Compound & Symmetry & Functional & Result \\
\hline
VCoGa & P63/mmc & r²SCAN & maximum ρλ over the transport axes 13.2 ×10⁻¹⁶ Ω m² \\
EuNiIn2 & Cmcm & r²SCAN & 44 component of the elastic stiffness tensor in Voigt notation 31.4 GPa; 55 component of the elastic stiffness tensor in Voigt notation 58.7 GPa; 66 component of the elastic stiffness tensor in Voigt notation 30.1 GPa \\